First-principles data

- ordered Cd0.5Zn0.5GeP2 (I-4, No. 82): r2SCAN ΔH_f -0.22 eV atom⁻¹
- ZnAgPr (Imm2, No. 44): r2SCAN ΔH_f -0.34 eV atom⁻¹